PBE+D3(BJ) predicts that CdI2-type hafnium disulfide (+2.25% shear strain between [1-100] and [0001]) has a mean NN distance of 2.535 Å, a min. S–1NN distance of 2.535 Å and a distance from S to its farthest first-shell neighbor of 2.537 Å.
PBEsol gives β-MoSi2 (P6222) (+3.6% biaxial strain in the (0001) plane, other dimensions held) a mean NN distance of 2.579 Å, a min. Si–1NN distance of 2.574 Å and a distance from Si to its farthest first-shell neighbor of 2.760 Å.